Computed values

With transition-state theory on r2SCAN+rVV10 (no better than guessing on published processes), we obtain for the initial uptake of HfCl4 after the inhibitor acetylacetone (enol) (100 Pa; a layer with a one-molecule gap in each cell wherever it stays) on bare Cu(111) versus methylated amorphous SiO2 (a model of SiOCH), with 2.8 Si-CH3 and 1.4 OH per nm² (precursor at 10 Pa) (remark: this method missed its lab check on sticking probabilities; first steps on ideal surfaces, not a film's selectivity; one patch of a glass that a learned potential made; the slab may have a lower form; this approach missed its lab check on selectivity; uptake on Cu(111) may be too high) a log10 of the relative uptake rate on Cu(111) versus SiOCH at 150 °C of 0.7, a log10 of the relative uptake rate on Cu(111) versus SiOCH at 250 °C of 1.4 and a log10 of the relative uptake rate on Cu(111) versus SiOCH at 350 °C of 1.8.